{"compound": "scandium aluminate (ScAlO3)", "space_group": "R3m", "method": "LDA", "hole effective mass m_h* harmonically averaged over directions [m_0]": 1.140}
{"compound": "GaInO3", "space_group": "Cm", "system": "-1.6% uniaxial strain along [001]", "method": "PBE", "hole effective mass m_h* harmonically averaged over directions [m_0]": 1.905}
{"compound": "MgCd2Zn2Te5", "space_group": "Imm2", "system": "+2% biaxial strain in the (001) plane", "method": "rSCAN", "hole effective mass m_h* harmonically averaged over directions [m_0]": 0.271}
{"compound": "NbScBa2O6", "space_group": "P4/mmm", "system": "+3% uniaxial strain along [110]", "method": "rev-vdW-DF2", "hole effective mass m_h* harmonically averaged over directions [m_0]": 1.574}
{"compound": "Al4GaIn2P7", "space_group": "Imm2", "system": "-0.5% biaxial strain in the (001) plane", "method": "PBE", "hole effective mass m_h* harmonically averaged over directions [m_0]": 0.366, "E_strain [meV per atom]": 0.421, "mean in-plane stress σ_∥ (positive = tensile) [GPa]": -0.581}
{"compound": "TiPb2SiO6", "space_group": "P4/mmm", "method": "PBEsol", "hole effective mass m_h* harmonically averaged over directions [m_0]": 0.418}
{"compound": "Sn3ZnO4", "space_group": "P4mm", "method": "LDA", "hole effective mass m_h* harmonically averaged over directions [m_0]": 0.988}
{"compound": "alpha-calcium fluoride", "method": "PW91", "hole effective mass m_h* harmonically averaged over directions [m_0]": 2.038}
{"compound": "Zr3TiO8", "space_group": "I-42m", "system": "-1% biaxial strain in the (110) plane", "method": "PBEsol", "hole effective mass m_h* harmonically averaged over directions [m_0]": 1.596, "E_strain [meV per atom]": 0.928, "mean in-plane stress σ_∥ (positive = tensile) [GPa]": -1.220}
{"compound": "InSc4Y2N7", "space_group": "R3m", "system": "+2% biaxial strain in the (11-20) plane", "method": "PBE", "remark": "doubtful: the gap is so narrow that the bands may be inverted", "hole effective mass m_h* harmonically averaged over directions [m_0]": 0.423}
{"compound": "reidite (zirconium orthosilicate)", "method": "LDA", "remark": "doubtful", "hole effective mass m_h* harmonically averaged over directions [m_0]": 1.496}
{"compound": "GaBCO", "system": "ultrathin sheet", "method": "PBEsol", "hole effective mass m_h* harmonically averaged over directions [m_0]": 0.391}
{"compound": "sodium hexafluoroindate (Na3InF6)", "space_group": "Fm-3m", "method": "SCAN", "remark": "doubtful", "hole effective mass m_h* harmonically averaged over directions [m_0]": 2.905}
{"compound": "β-GaSe", "space_group": "P63/mmc", "system": "at 1.5 GPa", "method": "PBE+D3(BJ)", "hole effective mass m_h* harmonically averaged over directions [m_0]": 0.203, "expt.": "GaSe (hexagonal, P63/mmc) at ambient pressure: hole mass = 0.8 m_e (in the basal plane)"}
{"compound": "InGaS2", "space_group": "P-6m2", "method": "RPBE", "hole effective mass m_h* harmonically averaged over directions [m_0]": 0.395}
{"compound": "AlBaSiH", "space_group": "P3m1", "system": "+1% biaxial strain in the (0001) plane, other dimensions held", "method": "revPBE", "hole effective mass m_h* harmonically averaged over directions [m_0]": 0.682, "E_strain [meV per atom]": 1.641, "mean in-plane stress σ_∥ (positive = tensile) [GPa]": 1.395}